With r2SCAN+rVV10, we obtain for Ga2O3(0001) (corundum structure) covered by Pd(001) (remark: this method failed a lab check: a work of adhesion's change between two substrates) a W_sep of 1.49 J/m2, a work of adhesion (lesser of the work of separation and twice the metal surface energy) of 1.49 J/m2 and an equilibrium wetting angle θ_eq of 107 °. With r2SCAN+rVV10, we obtain for hexagonal BN(0001) on cubic Fe(110) (remark: this method missed its lab check) a film material's bulk static relative permittivity normal to the interface of 3.34 and a bulk-crystal electronic permittivity of the film material in the film's out-of-plane direction of 2.77. Calculations on ThO2(111) (fluorite type) covered by Mg(0001) with r2SCAN+rVV10 (remark: this method failed a lab check: a work of adhesion's change between two substrates) yield a W_sep of 0.63 J/m2, a work of adhesion (lesser of the work of separation and twice the metal surface energy) of 0.63 J/m2 and an equilibrium wetting angle θ_eq of 93 °. With r2SCAN, we obtain for AlGaAs2(110) covered by TaMoN a γ_int of 0.71 J/m2. Calculations on an orthorhombic YScO3(100)/cubic K3OI(100) heterostructure with r2SCAN+rVV10 with HSE06 band edges yield a VBO (film relative to the substrate) of -0.78 eV and a CBO (film relative to the substrate) of 3.17 eV. With r2SCAN+rVV10, we obtain for monoclinic AlGa3N4(010) [wurtzite (11-20)] on monoclinic YTaO4(001) a W_sep of 2.71 J/m2, a minimum interfacial distance of 1.77 Å and an interface dipole of -0.60 eV. With r2SCAN+rVV10, we obtain for MoO3(100) (molybdite type) covered by CuPd(110) an interlayer distance at the interface of 1.83 Å. Calculations on cubic CuAu3(100) on cubic TbNiSb(100) with r2SCAN+rVV10 (remark: this method failed a lab check: work of separation) yield a W_sep of 2.49 J/m2.